Computed values

crystal	space group	functional	result
orthorhombic TiIBr	Pmn21	r2SCAN+U+rVV10	number of electrons in occupied 3d states per Ti atom 2.7; centroid of the occupied Ti 3d PDOS (E_VBM = 0) -1.10 eV; number of electrons in occupied 5p states per I atom 5.4; centroid of the occupied I 5p PDOS (E_VBM = 0) -2.93 eV; number of electrons in occupied 4p states per Br atom 5.5; centroid of the occupied Br 4p PDOS (E_VBM = 0) -3.81 eV
tetragonal HfTaMnFe	P4mm	r2SCAN	minimum tantalum–manganese bond distance d_min 2.62 Å; minimum tantalum–iron bond distance d_min 2.65 Å; minimum hafnium–iron bond distance d_min 2.72 Å